zinc-blende ZnSe (space group F-43m), vacancy of Zn next to a vacancy of Zn, charge -2, atom: Se with 3 Zn at 2.38 to 2.41 Å, 2.3 Å from the defect | HSE06 ΔSCF on r²SCAN geometries (remark: such values missed their lab check, which had only other elements) | Se 3d core-level shift (CLS) referenced to the ideal bulk crystal: -1.47 eV